Calculated properties

Formula	Symmetry	Case	Functional	Result
MgZnO2	Ama2	(100) surface, 4.9 Å film	PBE	mean NN distance 1.937 angstrom; z_max − z_min of the slab's atomic positions 3.328 angstrom; minimum atomic pair distance r_min 1.914 angstrom
Hg3In	Pmmn	(100) surface, 11.4 Å film	PBE	mean NN distance 3.274 angstrom; z_max − z_min of the slab's atomic positions 8.908 angstrom; minimum atomic pair distance r_min 3.242 angstrom
In4Li5	P-3m1	(11-20) face, 7.1 Å slab	PBEsol	mean NN distance 2.847 angstrom; z_max − z_min of the slab's atomic positions 5.226 angstrom; minimum atomic pair distance r_min 2.801 angstrom
Ge2SSe	Pmc2_1	2D sheet, 3-layer stack	rev-vdW-DF2	mean NN distance 2.485 angstrom; distance between the outermost atomic planes 13.40 angstrom; average interlayer spacing 5.387 angstrom
PtZrSi2	Pmc2_1	(010) face, 13.8 Å slab	PBEsol	mean NN distance 2.536 angstrom; z_max − z_min of the slab's atomic positions 12.84 angstrom; minimum atomic pair distance r_min 2.452 angstrom
GaAl7Te4Se4	-	2D sheet	PBEsol	mean NN distance 2.539 angstrom; distance between the outermost atomic planes 5.072 angstrom; a-axis length 7.786 angstrom; mean separation ⟨d⟩ between gallium and its 4 closest neighbors 2.605 angstrom; mean separation ⟨d⟩ between aluminum and its 4 closest neighbors 2.553 angstrom
fluorite-type CoSi2	Fm-3m	(111) surface, 6.1 Å film	PBEsol	mean NN distance 2.273 angstrom; z_max − z_min of the slab's atomic positions 4.411 angstrom; minimum atomic pair distance r_min 2.267 angstrom
Mg2CaCl6	C2/m	sheet, 1 layer	r2SCAN+D3(BJ)	mean NN distance 2.520 angstrom; distance between the outermost atomic planes 2.873 angstrom; a-axis length 3.743 angstrom; b lattice parameter 19.63 angstrom
BaS	P6_3/mmc	(11-20) face, 6.6 Å slab	r²SCAN	mean NN distance 3.058 angstrom; z_max − z_min of the slab's atomic positions 4.117 angstrom; minimum atomic pair distance r_min 3.008 angstrom
CuAl2	Cmcm	(010) face, 17.5 Å slab	PBEsol	mean NN distance 2.637 angstrom; z_max − z_min of the slab's atomic positions 15.98 angstrom; minimum atomic pair distance r_min 2.526 angstrom
Co4SiGe3	Cm	(010) surface, 7.3 Å film	PBEsol	mean NN distance 2.271 angstrom; z_max − z_min of the slab's atomic positions 6.207 angstrom; minimum atomic pair distance r_min 2.169 angstrom
GaAlSeS	-	2D sheet	PBE	mean NN distance 2.391 angstrom; distance between the outermost atomic planes 4.775 angstrom; a-axis length 3.708 angstrom; b lattice parameter 6.429 angstrom; mean separation ⟨d⟩ between aluminum and its 4 closest neighbors 2.413 angstrom; mean separation ⟨d⟩ between gallium and its 4 closest neighbors 2.486 angstrom
MgLa3	-	(111) surface slab, thickness ~9 Å, Ti replacing the outermost La atoms	PBEsol	mean NN distance 2.940 angstrom; distance between the outermost atomic planes 5.394 angstrom; substituent–host nearest-neighbor distance in the film 2.844 angstrom
ZnMgSSe	P3m1	(11-20) face, 7.9 Å slab	PBEsol	mean NN distance 2.357 angstrom; z_max − z_min of the slab's atomic positions 6.709 angstrom; minimum atomic pair distance r_min 2.262 angstrom
anatase TiO2	I41/amd	(110) surface, 4.0 Å film	PBEsol	mean NN distance 1.822 angstrom; z_max − z_min of the slab's atomic positions 2.795 angstrom; minimum atomic pair distance r_min 1.782 angstrom
wurtzite ZnSe	P63mc	(11-20) surface, 7.9 Å film	PBEsol	mean NN distance 2.387 angstrom; z_max − z_min of the slab's atomic positions 6.308 angstrom; minimum atomic pair distance r_min 2.366 angstrom